We ran hybrid DFT (HSE06) on the Hf_Zr–C_O complex in m-zirconia (charge +3, spin 1/2, on the O site with 3 Zr at a mean 2.09 Å, about C1 symmetry, nucleus: Zr with 7 O at 2.09 to 2.23 Å, 2.92 Å from the atom with the most spin) (remark: the isotropic part is numerically unsure by about 3 MHz; the isotropic part lacks core polarization) and found that its isotropic hyperfine parameter a for zirconium-91 is -8.43 MHz. We ran r2SCAN on HSE06 geometries on the H_i–Al_Hf complex in ordered Hf0.5Zr0.5O2 (Pc) (polar orthorhombic phase, Hf and Zr in alternate (001) planes, charge -1, spin 1/2, about C1 symmetry, nucleus: Zr with 7 O at 2.06 to 2.48 Å, with the most spin) (remark: hardly checked against measurements for such a metal; this charge is never the stable one; much of the isotropic part may be the PAW potential's error; the isotropic part is numerically unsure by about 3 MHz; the orbital term is left out, and may be large; the isotropic part lacks core polarization; in a test radical the isotropic part was over 25% off the all-electron value) and found that its isotropic hyperfine parameter a for zirconium-91 is 56.5 MHz. When the Zr_Al–C_N complex in wurtzite aluminum nitride (charge +1, spin 1/2, about C3v symmetry, nucleus: Zr with 3 N at 2.04 Å and 1 C at 2.10 Å, part of the defect, 2.1 Å from the atom with the most spin) is calculated with DD-PBE0 on HSE06 geometries (remark: the isotropic part is numerically unsure by about 3 MHz; the isotropic part lacks core polarization), the isotropic hyperfine parameter a for zirconium-91 is -318 MHz. We ran DD-PBE0 on HSE06 geometries on the N_O–N_O complex in zircon (ZrSiO4) (charge -1, spin 1/2, about C1 symmetry, nucleus: Zr with 7 O at 2.13 to 2.30 Å and 1 N at 2.16 Å, 2.16 Å from the atom with the most spin) (remark: this charge is never the stable one; the isotropic part is numerically unsure by about 3 MHz; the isotropic part lacks core polarization) and found that its isotropic hyperfine parameter a for zirconium-91 is 14.4 MHz.